Crystal  System  Method  Remark  Result
OH-terminated amorphous HfO₂ (6.7 OH nm⁻²)  reaction O-H* + HfCl4 → O-HfCl3* + HCl at a full inhibitor layer of benzoic acid (bound by PhCOOH + OH* → C7H5O2* + H2O; 5.0 per nm²), 1.19 nm² cell  ωB97M-V//r²SCAN+rVV10  not checked against measurements; from a constrained structure, not a true saddle; one patch of a glass that a learned potential made  apparent activation energy relative to the separated reactants 3.21 eV; activation energy from the adsorbed state 3.71 eV; shift of the transition-state energy by the inhibitor, inhibited less uninhibited surface, each at its best site 4.82 eV
bare W(110) surface  reaction [C4H9S]* + ZrCl4 → Cl* + [C4H9S]ZrCl3 at a full inhibitor layer of butanethiol (bound by BuSH → C4H9S* + ½ H2; 6.1 per nm²), 1.48 nm² cell  r²SCAN+rVV10  not checked against measurements; the top may be a constrained point on the way into the layer  apparent activation energy relative to the separated reactants 3.34 eV